{"compound": "a single Rh adatom on Mg(0001)", "method": "DFT-PBEsol", "remark": "the same calculation in r2SCAN+rVV10 missed its lab check on metal adatoms", "adatom binding energy relative to the free atom (negative = bound) [eV]": -5.109}